Simulation summary

BEEF-vdW run on GaAl₅P₄As₂ (#156), neutral Ga-on-P antisite defect (GaP) (site 1 of 4), 36-atom cell, from the pure elements (remark: doubtful: it includes the strain energy of another functional's geometry) finished: formation energy = 3.66 eV
mBEEF run on MnFe₃Co (110) surface (#44), 6.0 Å film finished: net magnetic moment μ = 2.69 μB per atom
HISS run on Sb₂Se₃, Te at the Se position (TeSe) (site 1 of 2) in a sheet, 1 in 18 (remark: doubtful: the result may have an error that comes from the set-up or the analysis) finished: E_vac − E_VBM = 5.59 eV
PET-OMat-S (machine-learned potential) run on Sc2CoAl8 (P4/mmm), Nb substituting for Sc, 1 in 8 finished: substitution energy E_sub = 0.65 eV
r2SCAN-L run on In₂Ga₄Te₃SSe₂ (#8) (remark: doubtful: it includes the strain energy of another functional's geometry) finished: enthalpy of mixing ΔH_mix from the Cm end members InGa₂Te₂Se and InGa₂S₂Se = 16.97 meV per atom
hybrid DFT (HSE06) run on ordered InAs₀.₂Sb₀.₈ (#8) finished: calculated VBM–CBM gap = 0.21 eV
r2SCAN+D3(BJ) run on PtSeTe (#156), neutral Se vacancy defect (VSe) (site 4 of 5), 45-atom cell finished: average displacement of first-nearest-neighbor atoms away from the defect site = 0.039 Å, greatest distance moved by any host atom = 0.110 Å
hybrid DFT (HSE06) run on Pd2AuGa2 (P4/mbm), (100) surface, 10.7 Å film (remark: doubtful: it includes the strain energy of another functional's geometry) finished: specific surface energy = 1.42 J m⁻²
hybrid DFT (HSE06) run on CsBiSTe (#160) finished: formation energy = -0.72 eV/atom
DFT (PBEsol) run on Ta₃Ru (#123), Fe at the Ru position (FeRu), 1 in 8 finished: substitution energy E_sub = 0.87 eV
PET-OMAD-S (machine-learned potential) run on ZrAu₃ (#59), neutral interstitial Au (Auᵢ), 32-atom cell, Zr-rich finished: formation energy = 4.85 eV
HSE06+D3(BJ) run on Hf₄SnSe₁₀ (#12), neutral Se vacancy defect (VSe) (site 3 of 5), 30-atom cell, from the pure elements (remark: doubtful: it includes the strain energy of another functional's geometry) finished: formation energy = 3.43 eV
DFT (PBEsol) run on Ti₅NbRu₆ (001) surface (#71), 19.5 Å film finished: density of electronic states g(E) within roughly 0.2 eV on either side of the Fermi level = 0.528 states/eV per atom
DFT (PBEsol) run on FeCo₅Ga₄ (#123) finished: V/N = 11.4 Å3/atom
r2SCAN+rVV10 run on Ga₇P₂As₄Sb (#160), Pb at the Ga position (PbGa) (site 3 of 7), 1 in 21 finished: substitution energy E_sub = 2.11 eV
DFT (r2SCAN) run on KScSeTe (#160), neutral Te-on-Se antisite defect (TeSe), 28-atom cell, from the pure elements finished: formation energy = 0.83 eV
SevenNet-0+D3(BJ) (machine-learned potential) run on MoSCl₃ (#2), P at the S position (PS), 1 in 8 finished: substitution energy E_sub = 0.66 eV
MS1 run on ordered Sn₀.₅Ge₀.₂₅Si₀.₂₅ (#122), neutral Ge-on-Sn antisite defect (GeSn), 32-atom cell finished: calculated E_LUMO − E_HOMO = 0.166 eV
DFT (r2SCAN) run on ordered TiTa₀.₅Nb₀.₅C₂ (#99), Hf at the Ti position (HfTi) (site 1 of 2), 1 in 8 finished: substitution energy E_sub = 0.12 eV
hybrid DFT (HSE06) run on Pb4SSe3 (P21/m) finished: cell length a = 8.651 Å, b-axis length = 4.324 Å, unit cell dimension c = 12.27 Å, mass density = 7.942 g/cm3, nearest-neighbor distance averaged over all atoms = 3.035 Å, lattice angle β of the conventional cell = 90.00 deg
HSEsol run on BaSr2RhO5 (Immm), (100) surface, 7.6 Å film finished: maximum site-projected spin moment = 0.601 μ_B
DFT (PBEsol) run on AgAu₇Sn₈Sb₈ (#1) finished: mass density = 9.534 g/cm3, nearest-neighbor distance averaged over all atoms = 2.721 Å, cell length a = 6.678 Å, b-axis length = 6.756 Å, unit cell dimension c = 13.17 Å, average bond length from Au to its 6 closest atoms = 2.744 Å
DFT (LDA) run on CaRhBi₂ (100) surface (#129), 9.0 Å film finished: work function φ = 3.98 eV
SevenNet-0+D3(BJ) (machine-learned potential) run on CsNaPbF₆ (#149), neutral H interstitial defect (Hᵢ), 27-atom cell, from the pure elements finished: formation energy = -0.72 eV